{"formula": "InGa2Al2N5", "sg": "I4mm, No. 107", "case": "(110) surface plane, t_film = 8.6 Å", "xc": "DFT-HSE06", "calculated E_gap [eV]": 1.91}
{"formula": "ScSn2Ge", "sg": "Cmcm, No. 63", "xc": "PET-MAD-S 1.6 (machine-learned potential)", "V/N [Å³ per atom]": 23.5}
{"formula": "ZrIr2Pd", "sg": "P4/mmm, No. 123", "xc": "r²SCAN+rVV10", "DOS within ~0.4 eV of EF [states/eV per atom]": 0.648}
{"formula": "NbB", "sg": "Fm-3m, No. 225", "xc": "DFT-PBEsol", "DOS within ~0.4 eV of EF [states/eV per atom]": 0.222}
{"formula": "TiCo2B4", "sg": "Immm, No. 71", "case": "point defect V_Co^{×}, 35-atom host supercell, chemical potentials taken from the elemental phases", "xc": "DFT-r2SCAN", "formation energy [eV]": 2.31}
{"formula": "Mg4CdTe5", "sg": "Cm", "case": "neutral Mg vacancy (site 3 of 4), 30-atom cell, from the pure elements", "xc": "DFT-r2SCAN", "formation energy [eV]": 4.41}
{"formula": "BaIrGe", "sg": "P4/nmm, No. 129", "case": "(100) surface plane, t_film = 6.3 Å", "xc": "HISS+SOC", "DOS within ~0.2 eV of EF [states/eV per atom]": 0.370}
{"formula": "ordered Cd0.5Zn0.5Se", "sg": "R3m, No. 160", "case": "(11-20) surface plane, t_film = 4.1 Å", "xc": "DFT-PBEsol", "E_vac − E_VBM [eV]": 5.78}
{"formula": "Nb2W2S5Te3", "sg": "P3m1", "case": "neutral Te-on-S antisite (site 5 of 5), 36-atom cell", "xc": "HSE06+D3(BJ)", "DOS within ~0.4 eV of EF [states/eV per atom]": 0.361}
{"formula": "Ba3Ag2Sn2", "case": "(001) slab, ~8 Å thick, indexed on the ordered crystal's axes, outermost Sn replaced by Si", "xc": "HSEsol", "work function Φ [eV]": 2.29}
{"formula": "K2YSbS4", "sg": "P2/m, No. 10", "case": "point defect V_K^{×} (site 1 of 2), 32-atom host supercell, chemical potentials taken from the elemental phases", "xc": "MACE-MPA-0 (machine-learned potential)", "formation energy [eV]": 2.20}
{"formula": "Rb2NaMnF6", "sg": "I4/mmm, No. 139", "xc": "DFT-r2SCAN", "largest on-site spin moment [μ_B]": 3.435}
{"formula": "Ta4Pt5Zn", "sg": "P4/mmm", "case": "(101) surface, 8.3 Å film", "xc": "DFT-r2SCAN", "γ_surf [J m⁻²]": 2.58}
{"formula": "layered LiMoO2", "sg": "R-3m", "case": "(10-10) surface, 8.0 Å film", "xc": "DFT-HSE06", "remark": "doubtful: the run may have ended in a false, metastable or unconverged electronic or spin state", "calculated E_gap [eV]": 0.00}
{"formula": "TaNb2", "sg": "I4/mmm, No. 139", "case": "(001) surface plane, t_film = 14.8 Å", "xc": "DFT-HSE06", "work function Φ [eV]": 3.58}
{"formula": "BaCu2Sb2Se6", "sg": "P-1, No. 2", "case": "(010) surface plane, t_film = 13.6 Å", "xc": "DFT-PBEsol", "E_vac − E_VBM [eV]": 5.34}
{"formula": "ordered InP0.5As0.5", "sg": "P3m1, No. 156", "case": "point defect V_As^{×} (site 1 of 4), 48-atom host supercell", "xc": "DFT-r2SCAN", "remark": "doubtful: the moment doesn't fit the electron count, so bands are partly filled on this k-mesh", "total spin moment ms of the cell [μ_B]": 0.876, "largest on-site spin moment [μ_B]": 0.082}
{"formula": "HfVSi2O7", "sg": "C2, No. 5", "case": "point defect He_i^{×}, 33-atom host supercell", "xc": "B1WC", "calculated largest gap near EF [eV]": 3.121, "calculated occupied-unoccupied gap [eV]": 3.121, "total spin moment ms of the cell [μ_B]": 9, "largest on-site spin moment [μ_B]": 2.655}
{"formula": "Cs2NiBrCl5", "sg": "I4mm, No. 107", "case": "point defect I_Cl (site 1 of 2), 20% I-doped", "xc": "LAK", "remark": "doubtful", "R at 589 nm [%]": 11.68, "optical constant n at 589 nm": 1.573, "extinction coefficient at 589 nm": 0.710}
{"formula": "Cs2AuBr7", "sg": "I4/mmm, No. 139", "xc": "r²SCAN+D3(BJ)+SOC", "electron band mass [m₀]": 0.52}
{"formula": "chalcopyrite CdGeAs2", "case": "point defect Ni_Cd, 1-in-8 replacement", "xc": "DFT-r2SCAN", "a [Å]": 5.928, "cell parameter along the c axis [Å]": 11.24, "mean dopant–neighbour distance over the 4 closest atoms [Å]": 2.369, "atomic volume change ΔΩ/Ω0 [%]": -2.370}
{"formula": "L12 Ni3Sn", "sg": "Pm-3m, No. 221", "case": "point defect Rh_Sn, 1-in-8 replacement", "xc": "DFT-PBEsol", "DOS within ~0.4 eV of EF [states/eV per atom]": 1.062}
{"formula": "Ta2Mo2CN", "sg": "P-3m1, No. 164", "case": "point defect B_C, 1-in-4 replacement", "xc": "vdW-DF3-opt1", "DOS within ~0.4 eV of EF [states/eV per atom]": 0.544}
{"formula": "RaCoO6At", "sg": "P312, No. 149", "case": "(11-20) surface plane, t_film = 10.4 Å", "xc": "DFT-HSE06", "E_vac − E_VBM [eV]": 6.77}